{"formula": "KAgSeF6", "sg": "P312", "xc": "r2SCAN shifted to the HSE06 gap", "energy at which direct absorption first reaches 1 per micrometre [eV]": 5.55, "computed absorption onset energy minus bandgap [eV]": 0.14, "energy at which direct absorption first reaches 10 per micrometre [eV]": 5.71, "589 nm absorption coefficient due to k-conserving transitions [per μm]": 0.00, "ideal PCE at 0.5 μm absorber thickness (direct transitions only) [%]": 0.0}
{"formula": "UAc2Sr3N6", "sg": "C2/m", "xc": "r2SCAN shifted to the HSE06 gap", "computed absorption onset energy minus bandgap [eV]": 0.40, "energy at which direct absorption first reaches 10 per micrometre [eV]": 2.69, "589 nm absorption coefficient due to k-conserving transitions [per μm]": 0.079, "ideal PCE at 0.5 μm absorber thickness (direct transitions only) [%]": 13.9}